Simulation summary

Calculations on Cs$_2$ZnSnTe$_4$ (space group I$\bar{4}$2m, tetragonal) with LDA yield an orientationally averaged effective hole mass (harmonic average) of 0.447 m_0, a Voigt–Reuss–Hill shear modulus of 11.13 GPa, a Hill-averaged Young's modulus of 28.60 GPa, an elastic stiffness c11 of 36.19 GPa, an elastic stiffness c12 of 14.81 GPa and an elastic stiffness c13 of 10.63 GPa. With r²SCAN+D3(BJ), we obtain for Mg$_2$PbSiP$_4$ (space group I$\bar{4}$, tetragonal) an orientationally averaged effective hole mass (harmonic average) of 0.352 m_0 and a ΔE$_{mix}$ vs. I$\bar{4}$2d MgSiP$_2$ and I$\bar{4}$2d MgPbP$_2$ of 3.716 meV atom⁻¹. With r²SCAN+D3(BJ), we obtain for a nanosheet of PdSe$_6$I$_2$ (space group P$\bar{1}$, triclinic) (1 layer) an orientationally averaged effective hole mass (harmonic average) of 1.036 m_0. With PBEsol, we obtain for SnGe$_2$SiS$_8$ (space group P$\bar{4}$, tetragonal) (remark: doubtful) an orientationally averaged effective hole mass (harmonic average) of 0.615 m_0. With LDA, we obtain for ZnInPS (space group R3m, rhombohedral) an orientationally averaged effective hole mass (harmonic average) of 0.167 m_0. Calculations on BiInTeS$_2$ (space group Pm, monoclinic) with LDA (remark: doubtful) yield an orientationally averaged effective hole mass (harmonic average) of 0.342 m_0. Calculations on a nanosheet of PbCdBr$_2$I$_2$ (space group C2/m, monoclinic) (1 layer) with N12 (remark: doubtful) yield an orientationally averaged effective hole mass (harmonic average) of 0.917 m_0. With r2SCAN, we obtain for Ca$_2$Sn$_2$TeSeO$_{12}$ (space group C2, monoclinic) (remark: doubtful) an orientationally averaged effective hole mass (harmonic average) of 4.689 m_0.